Calculated properties

1. Ti3MoMn2 (P4/mmm): DFT-r2SCAN minimum Ti–Mn interatomic distance 2.67 Å, minimum Ti–Mo interatomic distance 2.70 Å
2. HgFeHF6 (P1): r2SCAN+U minimum H–F interatomic distance 1.04 Å, minimum Fe–F interatomic distance 1.87 Å, minimum Hg–F interatomic distance 2.22 Å
3. Mg5Au3Sn (P63/mcm): DFT-r2SCAN minimum Mg–Au interatomic distance 2.63 Å, shortest Mg–Mg bond length 3.00 Å, shortest Sn–Sn bond length 3.00 Å
4. Y5Ni2Sb (I4/mcm): DFT-r2SCAN shortest Ni–Ni bond length 2.84 Å, minimum Y–Ni interatomic distance 2.86 Å, minimum Y–Sb interatomic distance 3.26 Å
5. Sr2YCu2CrO8 (P4/mmm): r2SCAN+U minimum Cr–O interatomic distance 1.79 Å, minimum Cu–O interatomic distance 1.92 Å, minimum Y–O interatomic distance 2.39 Å, minimum Sr–O interatomic distance 2.71 Å
6. Mg2TiPd3 (Cmmm): DFT-r2SCAN minimum Ti–Pd interatomic distance 2.67 Å, minimum Mg–Pd interatomic distance 2.72 Å
7. Y5Ni2Ag (I4/mcm): DFT-r2SCAN shortest Ni–Ni bond length 2.73 Å, minimum Y–Ni interatomic distance 2.85 Å, minimum Y–Ag interatomic distance 3.24 Å
8. CeRuAl (Pnma): DFT-r2SCAN minimum Ru–Al interatomic distance 2.62 Å, minimum Ce–Ru interatomic distance 2.64 Å
9. Ba2Cu2PuSe5 (C2/m): r2SCAN+rVV10 minimum Cu–Se interatomic distance 2.42 Å, minimum Pu–Se interatomic distance 2.82 Å, minimum Ba–Se interatomic distance 3.18 Å
10. Ba3SnI8 (C222): r2SCAN+rVV10 minimum Sn–I interatomic distance 3.19 Å, minimum Ba–I interatomic distance 3.37 Å
11. C16H24Br2N4O2S2 (P-1): r2SCAN+rVV10 minimum H–O interatomic distance 0.98 Å, minimum H–N interatomic distance 1.03 Å, minimum C–H interatomic distance 1.08 Å, minimum C–N interatomic distance 1.33 Å, shortest C–C bond length 1.35 Å, minimum C–S interatomic distance 1.73 Å
12. TaCuSi (Pnma): DFT-r2SCAN minimum Cu–Si interatomic distance 2.33 Å, minimum Ta–Si interatomic distance 2.64 Å
13. EuMn(CO3)2 (R-3): r2SCAN+U minimum C–O interatomic distance 1.29 Å, minimum Mn–O interatomic distance 2.18 Å, minimum Eu–O interatomic distance 2.54 Å
14. La2MgGa6 (P-3m1): DFT-r2SCAN shortest Ga–Ga bond length 2.66 Å, minimum Mg–Ga interatomic distance 2.80 Å, minimum La–Ga interatomic distance 3.26 Å
15. NbS2 (niobium disulphide) (P63/mmc): r2SCAN+rVV10 minimum Nb–S interatomic distance 2.47 Å
16. SrCa3Pd4 (P4/mmm): DFT-r2SCAN minimum Ca–Pd interatomic distance 3.02 Å, minimum Sr–Pd interatomic distance 3.15 Å
17. NbTeI3 (P2/c): r2SCAN+rVV10 shortest Te–Te bond length 2.70 Å, minimum Nb–I interatomic distance 2.79 Å, minimum Nb–Te interatomic distance 2.79 Å
18. Sr2CuAsN (P21/m): DFT-r2SCAN minimum Cu–N interatomic distance 1.86 Å, minimum Cu–As interatomic distance 2.39 Å, minimum Sr–N interatomic distance 2.53 Å
19. Ba2MgZn3Ge4 (P-4m2): DFT-r2SCAN minimum Zn–Ge interatomic distance 2.57 Å, minimum Mg–Ge interatomic distance 2.71 Å, minimum Ba–Zn interatomic distance 3.44 Å
20. Hf2TaGe6 (C222): DFT-r2SCAN shortest Ge–Ge bond length 2.70 Å, minimum Ta–Ge interatomic distance 2.71 Å, minimum Hf–Ge interatomic distance 2.73 Å
21. CuCd2(AsO4)2 (P-1): r2SCAN+U minimum As–O interatomic distance 1.67 Å, minimum Cu–O interatomic distance 1.93 Å, minimum Cd–O interatomic distance 2.25 Å
22. RbK2BiCl6 (R3): r2SCAN+rVV10 minimum Bi–Cl interatomic distance 2.70 Å, minimum K–Cl interatomic distance 3.06 Å, minimum Rb–Cl interatomic distance 3.16 Å
23. Sc3MgN (C2/m): DFT-r2SCAN minimum Sc–N interatomic distance 2.14 Å, minimum Sc–Mg interatomic distance 3.14 Å
24. FeVTe4 (C2/m): r2SCAN+rVV10 minimum Fe–Te interatomic distance 2.63 Å, minimum V–Te interatomic distance 2.70 Å